DFT results

| Crystal | Space group | System | Theory | Remark | Result |
|---|---|---|---|---|---|
| α-cristobalite SiO2(101) with 4.9 single silanols per nm² | - | O atom (in C4H12NO3Si; bonded to H and O; accepting 2 H bonds from O, donating an H bond to O) of the adsorbed product of the step O-SiMe2(NMe2)* + O3 → O-SiMe2(NMeCH2-OOOH)* (earlier: SiMe2(NMe2)2 binds at O-H and loses NMe2 as HNMe2), coverage 0.61 per nm² | PBEsol ΔSCF on r2SCAN+rVV10 geometries | not checked against measurements; the product may have lower forms; less sure, as electrons probably drifted into a level that the hole pulls down | core-level O 1s binding-energy shift (relative to O bonded to O in gaseous O3) -2.16 eV |
| CH3CCC(CH3)O adsorbed on Ru/Si-terminated CsCl-type RuSi(110) | - | - | rev-vdW-DF2 | - | zero-point energy change on adsorption 0.06 eV; net Bader charge on the adsorbate -1.49 e; work function change on adsorption (one adsorbate per 0.97 nm²) -0.89 eV; highest harmonic wavenumber of the adsorbate 3052 cm-1 |
| bare Ru(0001) slab | - | reaction BuPO3H2 → O2P(OH)Bu* + H* (by O-H scission; BuPO3H2 = butylphosphonic acid), 1.01 nm² supercell, gas pressure 10 Pa | transition-state theory on rev-vdW-DF2//r2SCAN+rVV10 | this method missed its lab check on sticking probabilities | log10 of the net rate per site in s⁻¹, ignoring competing reactions (150 °C) 4.3; log10 of the net rate per site in s⁻¹, ignoring competing reactions (250 °C) 4.3; log10 of the net rate per site in s⁻¹, ignoring competing reactions (350 °C) 4.3; log10 of the net rate per site in s⁻¹, ignoring competing reactions (450 °C) 4.2 |
| IGZO | P2/m | Al_Ga–Fᵢ pair, Ga and Zn ordered in rows, charge +2, spin 3/2, about C1 symmetry, nucleus: F with 1 Al at 1.84 Å and 2 Zn at 2.01 to 2.03 Å, part of the defect, 2.28 Å from the atom with the most spin | HSE06 | in a test radical the isotropic part was over 25% off the all-electron value | isotropic ¹⁹F hyperfine coupling a 8.31 MHz; axial ¹⁹F hyperfine coupling b (A∥ = a + 2b) -10.9 MHz |
| baddeleyite-type hafnium dioxide | - | Vac_Hf center, spin-polarized, total moment 1 μB at charge state -3 and 0 μB at charge state -4 | DD-r2SCAN | one charge is never the lowest (negative U); the host also self-traps holes; such values missed their lab check | vertical emission energy if radiative (hole capture at charge -4) 0.99 eV; vertical photoionization energy (hole release from charge -3) 4.11 eV |
| the first transition state in the aqueous cleavage of the Si-Si bond of SiH2(OH)-SiH2OH (a cluster model of silicon) by F⁻ | - | 3 further explicit waters, etchant at 1 mol/L, associative path; at this point: Si-F forms | B3LYP-D4/C-PCM | - | Si-Si distance (bond to the leaving group) 2.346 Å; magnitude of the imaginary frequency 114 cm-1; Si-F distance (forming bond) 2.204 Å; angle between the forming bond and the bond to the leaving group 88 degrees |
| aqueous acid attack by H₃O⁺ on cluster-modeled low-k organosilicate (Si(CH₃)(OH)₂-OSiH₃) with hydrolytic Si-O bond rupture | - | with 3 extra explicit water molecules and 1 M etchant, via an associative route | LC-ωPBE-D3(BJ)/SMD//B3LYP-D4 | this method missed its lab check; the change with temperature is unreliable; probably too high, as the hydronium must stay beside the bond | log10 of the Eyring rate per bond in s⁻¹ (80 °C, 1 mol/L of etchant) -1.9; log10 of the Eyring rate per bond in s⁻¹ (160 °C, 1 mol/L of etchant) -0.9 |
| substitutional Ru at a site 2.5 Å below the Cu(110) surface | - | - | r2SCAN+rVV10 on rescaled rev-vdW-DF2 geometries | the same calculation in rev-vdW-DF2 missed its lab check on pure metals | substitution energy (Ru taken from solid Ru, Cu returned to solid Cu) 1.17 eV; segregation energy (from the like site 3.7 Å deep, negative if this site is favored) 0.22 eV |
| an isolated pair of neutral In and Re atoms | - | lowest electronic state found, relative to the separate atoms | scalar-relativistic ωB97M-V | not checked against measurements | interaction energy (0.9 Å apart) 444.2 eV; interaction energy (1 Å apart) 279.0 eV |
| CH4 adsorbed on Al/Sc-terminated Al3Sc(111) | - | - | detailed balance with unit sticking on rev-vdW-DF2 | this method missed its lab check on binding energies | log10 of the desorption rate constant in s⁻¹ (200 °C) 11.5; log10 of the desorption rate constant in s⁻¹ (300 °C) 11.7; log10 of the desorption rate constant in s⁻¹ (400 °C) 11.8 |
| gas-phase reaction NBr3 → NBr2 + Br | - | - | PBE0-D3(BJ) | - | N-Br distance to the leaving ligand in the reactant 1.905 Å; total Wiberg-Mayer bond order to the leaving ligand 0.97; relaxed force constant of the bond that breaks 207 N/m; Bader charge on the leaving ligand in the reactant 0.17 e; electronic dissociation energy to unrelaxed fragments 130 kJ/mol |
| amorphous indium gallium zinc oxide with an atomic ratio of In:Ga:Zn = 1:3:2 | - | 13 O atoms (those within 4 Å of the defect) at interstitial H (charge -1; as H on metal; nearest metals In at 1.7 Å, Zn at 1.9 Å, Ga at 2.3 Å, Ga at 2.9 Å and In at 3.3 Å) | r²SCAN | not checked against measurements; a learned potential made the glass; usually not the lowest form at this charge; without the cell's charged background, about 0.2 eV higher per unit of positive charge | mean initial-state O 1s binding-energy shift (relative to the same atoms without the defect) -0.14 eV |